Calculated properties

Crystal, Space group, Case, Theory, Remark, Result
WPd3Cu2, P4/mmm, "(110) face, 5.9 Å thick film", PBEsol+DMFT, -, largest lasting magnetic moment of any d shell in the paramagnetic regime 0.014 μB; max. instantaneous d moment 0.764 μB; quasiparticle mass renormalization 1.010
L12 Fe3Ga, -, "Mo incorporated on the Ga sublattice, 1 out of 8", PBEsol+DMFT, -, largest lasting magnetic moment of any d shell in the paramagnetic regime 1.806 μB; max. instantaneous d moment 2.332 μB
A15 Nb3Ge, -, -, PBEsol+DMFT, -, largest lasting magnetic moment of any d shell in the paramagnetic regime 0.158 μB; max. instantaneous d moment 1.727 μB
WRu2, I41/amd, "(001) surface, 11.7 Å film", PBEsol+DMFT, -, largest lasting magnetic moment of any d shell in the paramagnetic regime 0.115 μB; max. instantaneous d moment 1.561 μB; quasiparticle mass renormalization 1.139
KSr2RuO5, Immm, "(010) face, 9.1 Å thick film", PBEsol+DMFT, not the ground state, largest lasting magnetic moment of any d shell in the paramagnetic regime 2.473 μB; max. instantaneous d moment 2.763 μB
MoCo2Ni, I-4m2, "Fe incorporated on the Mo sublattice, 1 out of 9", PBEsol+DMFT, -, largest lasting magnetic moment of any d shell in the paramagnetic regime 2.139 μB; max. instantaneous d moment 2.524 μB
Fe7InN2, Fm-3m, "O incorporated on the N sublattice, 1 out of 8", PBEsol+DMFT, -, largest lasting magnetic moment of any d shell in the paramagnetic regime 2.787 μB; max. instantaneous d moment 2.930 μB
AgBC4N4, P-43m, "Ti incorporated on the Ag sublattice, 1 out of 4", PBEsol+DMFT, -, largest lasting magnetic moment of any d shell in the paramagnetic regime 1.147 μB; max. instantaneous d moment 1.640 μB
Ti4MnTe4, I4/m, -, PBEsol+DMFT, -, largest lasting magnetic moment of any d shell in the paramagnetic regime 2.295 μB; max. instantaneous d moment 2.794 μB
Mg3VRh4, P4/mmm, -, PBEsol+DMFT, -, largest lasting magnetic moment of any d shell in the paramagnetic regime 0.550 μB; max. instantaneous d moment 1.927 μB
CrMnIrSi, F-43m, "Ni incorporated on the Si sublattice, 1 out of 8", PBEsol+DMFT, -, largest lasting magnetic moment of any d shell in the paramagnetic regime 3.386 μB; max. instantaneous d moment 3.585 μB
NbW2S3Se3, P3m1, "Sb incorporated on the Nb sublattice, 1 out of 4", PBEsol+DMFT, -, largest lasting magnetic moment of any d shell in the paramagnetic regime 0.115 μB; max. instantaneous d moment 1.685 μB
FeB, Cmcm, "Au incorporated on the Fe sublattice, 1 out of 12", PBEsol+DMFT, -, largest lasting magnetic moment of any d shell in the paramagnetic regime 1.321 μB; max. instantaneous d moment 2.051 μB
MnGaGe, P4/nmm, "Cr incorporated on the Mn sublattice, 1 out of 8", PBEsol+DMFT, -, largest lasting magnetic moment of any d shell in the paramagnetic regime 1.991 μB; max. instantaneous d moment 2.607 μB
Co2NiAl, R3m, "Ru incorporated on the Co sublattice (next to 9 Co and 3 Ni), with 25% ruthenium", PBEsol+DMFT, -, largest lasting magnetic moment of any d shell in the paramagnetic regime 0.621 μB; max. instantaneous d moment 1.603 μB
MnFe, P-3m1, "(10-10) surface, 6.3 Å film", PBEsol+DMFT, -, largest lasting magnetic moment of any d shell in the paramagnetic regime 1.569 μB; max. instantaneous d moment 2.589 μB; quasiparticle mass renormalization 2.226
Ti3In2, -, "(10-11)-oriented slab, thickness ≈ 8 Å, indexed as {411} in the underlying cubic cell", PBEsol+DMFT, -, largest lasting magnetic moment of any d shell in the paramagnetic regime 0.603 μB; max. instantaneous d moment 1.758 μB; quasiparticle mass renormalization 1.454
ordered Fe3Sn0.5Si0.5, P4/mmm, "Al incorporated on the Fe sublattice (8-fold site), 1 out of 24", PBEsol+DMFT, -, largest lasting magnetic moment of any d shell in the paramagnetic regime 2.394 μB; max. instantaneous d moment 2.633 μB
FeCoGa, I4mm, -, PBEsol+DMFT, -, largest lasting magnetic moment of any d shell in the paramagnetic regime 1.726 μB; max. instantaneous d moment 2.277 μB
Ag3VSe4, P-43m, -, PBEsol+DMFT, -, largest lasting magnetic moment of any d shell in the paramagnetic regime 0.110 μB; max. instantaneous d moment 1.746 μB
ordered TaMo0.5W0.5N, P4mm, -, PBEsol+DMFT, -, largest lasting magnetic moment of any d shell in the paramagnetic regime 0.060 μB; max. instantaneous d moment 1.687 μB; quasiparticle mass renormalization 1.022
BaY3Ru, Pmma, "(001) surface, 6.6 Å film", PBEsol+DMFT, -, largest lasting magnetic moment of any d shell in the paramagnetic regime 0.047 μB; max. instantaneous d moment 1.443 μB; quasiparticle mass renormalization 1.007
Ir2CoAl4, R-3m, "neutral native Al interstitial, simulation box of 28 atoms", PBEsol+DMFT, -, largest lasting magnetic moment of any d shell in the paramagnetic regime 0.183 μB; max. instantaneous d moment 1.363 μB
Ti2Cu3Si, P63/mmc, "(10-10) face, 8.4 Å thick film", PBEsol+DMFT, -, largest lasting magnetic moment of any d shell in the paramagnetic regime 0.812 μB; max. instantaneous d moment 1.806 μB; quasiparticle mass renormalization 1.526
Ni4Cu, I4/m, "(110) surface, 7.8 Å film", PBEsol+DMFT, -, largest lasting magnetic moment of any d shell in the paramagnetic regime 0.710 μB; max. instantaneous d moment 1.028 μB; quasiparticle mass renormalization 2.986
CsRh2As2, I4/mmm, "(101) face, 11.5 Å thick film", PBEsol+DMFT, -, largest lasting magnetic moment of any d shell in the paramagnetic regime 0.141 μB; max. instantaneous d moment 1.225 μB; quasiparticle mass renormalization 1.113
VMnCoSi, F-43m, -, PBEsol+DMFT, -, largest lasting magnetic moment of any d shell in the paramagnetic regime 0.474 μB; max. instantaneous d moment 1.813 μB; quasiparticle mass renormalization 1.607
LaCo2, Fd-3m, -, PBEsol+DMFT, -, largest lasting magnetic moment of any d shell in the paramagnetic regime 0.380 μB; max. instantaneous d moment 1.490 μB
H4CrO2Cl2, C2/m, -, PBEsol+DMFT, not the ground state, largest lasting magnetic moment of any d shell in the paramagnetic regime 3.924 μB; max. instantaneous d moment 3.973 μB
ScFe4P2, P42/mnm, -, PBEsol+DMFT, -, largest lasting magnetic moment of any d shell in the paramagnetic regime 0.463 μB; max. instantaneous d moment 1.786 μB; quasiparticle mass renormalization 1.587
RhCo4, R-3m, "(10-11) face, 4.4 Å thick film", PBEsol+DMFT, -, largest lasting magnetic moment of any d shell in the paramagnetic regime 1.465 μB; max. instantaneous d moment 1.844 μB; quasiparticle mass renormalization 3.433
TiMn2S6, P-3m1, -, PBEsol+DMFT, -, largest lasting magnetic moment of any d shell in the paramagnetic regime 2.996 μB; max. instantaneous d moment 3.255 μB